Task: estimate the transition-state theory on HSE06-D3(BJ)//r²SCAN+rVV10 result for the reaction O-H* + MoO2Cl2 → O-MoO2Cl* + HCl at a full inhibitor layer of tris(dimethylamino)(methyl)silane (bound by SiMe(NMe2)3 + H* → SiC5H15N2* + C2H7N; 1.4 per nm²), less one molecule per cell, on amorphous SiO₂ with 4.1 OH/nm² (supercell area 1.45 nm², p_gas = 10 Pa) (remark: not checked against measurements; one patch of a glass that a learned potential made; the slab has a lower form; with estimated vibrations).
Answer: log10 of the net rate per site in s⁻¹, ignoring competing reactions (250 °C) 1.1, log10 of the net rate per site in s⁻¹, ignoring competing reactions (400 °C) 0.6 and log10 of the net rate per site in s⁻¹, ignoring competing reactions (550 °C) 0.3

Q: What does transition-state theory on optB88-vdW//r²SCAN+rVV10 give for the reaction [C2H6N]* + Ru(PhEt)(Et-chd) → [C2H6N]Ru(PhEt)* + Et-chd (Ru(PhEt)(Et-chd) = (1-ethyl-1,4-cyclohexadiene)(ethylbenzene)ruthenium) at a full inhibitor layer of bis(dimethylamino)dimethylsilane (bound by SiMe2(NMe2)2 → SiC4H12N* + C2H6N*; 1.1 per nm²) on bare TiN(100) slab (supercell area 1.78 nm², p_gas = 10 Pa) (remark: not checked against measurements; a spectator ligand has slipped on or left its metal; from a constrained structure, not a true saddle; its electronic state is in doubt; with estimated vibrations)?
A: The log10 of the net rate per site in s⁻¹, ignoring competing reactions (150 °C) is -26.5, the log10 of the net rate per site in s⁻¹, ignoring competing reactions (250 °C) is -21.7 and the log10 of the net rate per site in s⁻¹, ignoring competing reactions (350 °C) is -18.4.